First-principles data

Compound	Symmetry	Case	Method	Remark	Result
Nb3PdS6(11-20)	R-3, rhombohedral	5.8 Å film	DFT (r2SCAN)	-	mean density of states in a window of roughly ±0.2 eV centred on EF 0.358 states/eV per atom
VO2	Cmcm	(110) surface, 14.0 Å film	DFT (PBEsol)	-	mean density of states in a window of roughly ±0.2 eV centred on EF 0.462 states/eV per atom; spin polarization P close to the Fermi level 98.98 %; maximum site-projected spin moment 1.299 μB
Ni7GaAs2(100)	I4/mmm, tetragonal	7.2 Å film	DFT (PBEsol)	doubtful: the cells may differ in a second way, such as a distortion that only some of them made, so their differences needn't come from the stated change	mean density of states in a window of roughly ±0.2 eV centred on EF 0.923 states/eV per atom
MgSc2Ni(110)	P4/mmm, tetragonal	6.8 Å film	r2SCAN+rVV10	-	mean density of states in a window of roughly ±0.2 eV centred on EF 0.865 states/eV per atom
CrCo3	P63/mmc	(0001) surface, 7.8 Å film	TM	doubtful	mean density of states in a window of roughly ±0.2 eV centred on EF 0.899 states/eV per atom; spin polarization P close to the Fermi level -85.03 %; maximum site-projected spin moment 2.478 μB
Y2ZnAl(110)	Fm-3m, cubic	10.0 Å film	DFT (r2SCAN)	-	mean density of states in a window of roughly ±0.2 eV centred on EF 0.846 states/eV per atom
V4InGaC2(11-20)	P-6m2, hexagonal	7.4 Å film	r2SCAN+rVV10	-	mean density of states in a window of roughly ±0.2 eV centred on EF 0.681 states/eV per atom
Ba4AsP(101)	P4/mmm, tetragonal	13.2 Å film	r2SCAN+D3(BJ)	-	mean density of states in a window of roughly ±0.2 eV centred on EF 0.696 states/eV per atom
Au2Cu8Ge	C2/m	(100) surface, 12.6 Å film	hybrid DFT (HSE06)	-	mean density of states in a window of roughly ±0.2 eV centred on EF 0.250 states/eV per atom
HfV2Ga4	I4/mmm, tetragonal	-	DFT (PBEsol)	-	mean density of states in a window of roughly ±0.2 eV centred on EF 0.356 states/eV per atom
V2Co2Zn(100)	P4/mbm, tetragonal	10.1 Å film	DFT (r2SCAN)	doubtful	mean density of states in a window of roughly ±0.2 eV centred on EF 0.761 states/eV per atom; spin polarization P close to the Fermi level -1.35 %; maximum site-projected spin moment 1.373 μB
WOF3	Cmcm, orthorhombic	-	vdW-DF2	-	mean density of states in a window of roughly ±0.2 eV centred on EF 0.825 states/eV per atom
LaScAl2	P4/mmm, tetragonal	-	DFT (LDA)	-	mean density of states in a window of roughly ±0.2 eV centred on EF 0.521 states/eV per atom; Fermi velocity averaged over the Fermi surface 4.078 10⁵ m/s
LaGa2Ge2(11-20)	P-3m1, trigonal	8.8 Å film	DFT (LDA)	-	mean density of states in a window of roughly ±0.2 eV centred on EF 0.493 states/eV per atom
Mg2Au4AgAl	R-3m	(11-20) surface, 9.1 Å film	DFT (PBEsol)	-	mean density of states in a window of roughly ±0.2 eV centred on EF 0.317 states/eV per atom
UCu2P2	P-3m1	(11-20) surface, 3.8 Å film	DFT (LDA)	-	mean density of states in a window of roughly ±0.2 eV centred on EF 1.600 states/eV per atom; spin polarization P close to the Fermi level 95.94 %; maximum site-projected spin moment 1.828 μB
AuSn5P4(100)	I4/mmm, tetragonal	5.9 Å film	DFT (LDA)	doubtful	mean density of states in a window of roughly ±0.2 eV centred on EF 0.419 states/eV per atom
SrAgCu	I-4m2	(100) surface, 8.5 Å film	DFT (PBEsol)	-	mean density of states in a window of roughly ±0.2 eV centred on EF 0.541 states/eV per atom
ScHfCoZn	P4mm	(110) surface, 9.0 Å film	DFT (PBEsol)	-	mean density of states in a window of roughly ±0.2 eV centred on EF 0.832 states/eV per atom; maximum site-projected spin moment 0.000 μB
Ta5Mo	Cmmm	(010) surface, 6.9 Å film	hybrid DFT (HSE06)	-	mean density of states in a window of roughly ±0.2 eV centred on EF 0.947 states/eV per atom
Ru5Rh(11-20)	P-6m2, hexagonal	6.7 Å film	hybrid DFT (HSE06)	-	mean density of states in a window of roughly ±0.2 eV centred on EF 0.873 states/eV per atom
Ti3MoAl2(10-10)	P-3m1, trigonal	7.7 Å film	DFT (r2SCAN)	-	mean density of states in a window of roughly ±0.2 eV centred on EF 0.833 states/eV per atom
TlFeSe2	C2/m, monoclinic	-	DFT (LDA)	not the ground state; doubtful	mean density of states in a window of roughly ±0.2 eV centred on EF 0.602 states/eV per atom
Pd4Cu3Al2	P-3m1, trigonal	-	DFT (r2SCAN)	-	mean density of states in a window of roughly ±0.2 eV centred on EF 0.198 states/eV per atom
SrRu2Ge2(101)	I4/mmm, tetragonal	7.9 Å film	DFT (r2SCAN)	-	mean density of states in a window of roughly ±0.2 eV centred on EF 0.680 states/eV per atom
MgY3Ir3Zn2(010)	Amm2, orthorhombic	12.2 Å film	DFT (r2SCAN)	-	mean density of states in a window of roughly ±0.2 eV centred on EF 0.388 states/eV per atom
Fe2PtPdNi2	P4/mmm, tetragonal	-	DFT (r2SCAN)	-	mean density of states in a window of roughly ±0.2 eV centred on EF 0.927 states/eV per atom; spin polarization P close to the Fermi level -65.32 %; maximum site-projected spin moment 3.179 μB
TiNbMoZn	P4mm	(110) surface, 4.6 Å film	BEEF-vdW	-	mean density of states in a window of roughly ±0.2 eV centred on EF 1.105 states/eV per atom
MgTi2Nb	P4/mmm	-	mTASK	-	mean density of states in a window of roughly ±0.2 eV centred on EF 1.039 states/eV per atom; Fermi velocity averaged over the Fermi surface 2.981 10⁵ m/s
RuIr4(10-11)	R-3m, rhombohedral	7.0 Å film	DFT (LDA)	-	mean density of states in a window of roughly ±0.2 eV centred on EF 1.159 states/eV per atom
La3CrAl3Ge2	P-62m	(10-10) surface, 12.4 Å film	hybrid DFT (HSE06)	-	mean density of states in a window of roughly ±0.2 eV centred on EF 0.207 states/eV per atom; spin polarization P close to the Fermi level 4.12 %; maximum site-projected spin moment 3.865 μB
CoSn4(110)	Ccce, orthorhombic	8.2 Å film	hybrid DFT (HSE06)	-	mean density of states in a window of roughly ±0.2 eV centred on EF 0.412 states/eV per atom